Relaxed structures from a DFT study of the aqueous cleavage of the In-P bond of In(OH)2(H2O)-PH2 (a cluster model of InP) by acid hydrolysis with H3O⁺; 1 further explicit water, hydrolysis

They can include metastable forms and fragments. Learned potentials proposed many of the starting structures.

The reactants' complex (11 H, 1 In, 5 O and 1 P atoms, charge +1, singlet), relaxed in B3LYP-D4 in a continuum of water:
18
pbc="F F F"
O 0.124 1.679 1.063
In -0.209 -0.494 1.3
O -1.905 -0.435 0.123
O 0.014 2.399 -1.453
P 0.547 -1.393 3.491
O -0.676 -0.137 -2.208
O 1.189 -0.863 -0.436
H 0.125 1.994 0.1
H -2.469 -1.204 0.298
H 0.662 -0.72 -1.27
H 0.878 2.649 -1.816
H -0.011 -2.674 3.223
H 1.825 -1.729 2.962
H -1.319 -0.315 -1.463
H -1.043 -0.53 -3.014
H 0.949 2 1.464
H -0.215 1.543 -1.89
H 1.533 -1.771 -0.475

The products' complex (11 H, 1 In, 5 O and 1 P atoms, charge +1, singlet), relaxed in B3LYP-D4 in a continuum of water:
18
pbc="F F F"
O -0.176 -1.095 -0.881
In 0.658 0.95 -0.667
O -0.238 1.88 0.904
O -0.912 1.62 -2.213
P -1.114 -1.851 2.17
O 2.205 1.208 -1.96
O 2.127 0.002 0.801
H -0.517 -1.427 -0.01
H -0.925 -1.147 -1.5
H -0.848 1.164 -3.07
H -1.833 1.505 -1.923
H -1.43 -3.121 2.713
H -2.211 -1.157 2.736
H 1.884 1.644 -2.765
H -0.979 2.417 0.584
H -0.169 -1.487 3.161
H 2.763 -0.609 0.392
H 1.715 -0.495 1.528

An intermediate (11 H, 1 In, 5 O and 1 P atoms, charge +1, singlet), relaxed in B3LYP-D4 in a continuum of water:
18
pbc="F F F"
O 0.92 0.037 -1.603
In -0.553 -0.143 -0.166
O -2.466 0.586 -0.254
O -1.41 -1.994 -1.292
P 0.186 -1.57 1.879
O 1.873 2.463 -1.105
O 0.317 1.7 0.923
H 0.576 -0.223 -2.471
H -2.518 1.412 0.252
H -2.22 -2.352 -0.889
H -0.797 -2.746 -1.352
H 1.577 -1.661 2.05
H -0.235 -2.91 1.871
H 2.83 2.424 -0.96
H 1.614 1.558 -1.444
H 0.936 2.154 0.282
H -0.363 2.352 1.159
H -0.265 -1.087 3.119

An intermediate (11 H, 1 In, 5 O and 1 P atoms, charge +1, singlet), relaxed in B3LYP-D4 in a continuum of water:
18
pbc="F F F"
O 0.956 1.878 0.389
In -0.227 0.194 0.232
O -1.756 -1.189 0.36
O 0.633 -0.586 2.259
P 1.518 -1.318 -1.218
O -1.701 1.481 1.492
O -1.215 1.08 -1.692
H 1.831 1.705 0.012
H -1.491 -2.011 -0.08
H 1.589 -0.444 2.362
H 0.494 -1.538 2.401
H 1.148 -2.649 -1.49
H 2.803 -1.498 -0.671
H -0.597 1.587 -2.245
H -1.58 2.439 1.385
H -2.638 1.313 1.296
H -1.603 0.412 -2.282
H 1.835 -0.855 -2.51

The reactants' complex (11 H, 1 In, 5 O and 1 P atoms, charge +1, singlet), relaxed in B3LYP-D4 in a continuum of water:
18
pbc="F F F"
O -0.65 1.006 -1.7
In 0.07 -0.079 -0.101
O -0.847 -2.009 -1.202
O 2.028 -0.429 -1.441
P 0.909 -1.399 1.858
O 1.028 1.989 0.636
O -2.046 0.515 0.835
H 0.979 2.125 1.597
H -1.557 -1.773 -1.822
H -2.429 1.322 0.451
H 2.303 0.354 -1.948
H 0.572 -0.383 2.795
H -0.32 -2.095 2.022
H -1.247 -2.648 -0.588
H 0.594 2.766 0.244
H -0.188 0.74 -2.508
H 2.807 -0.682 -0.918
H -2.004 0.68 1.792
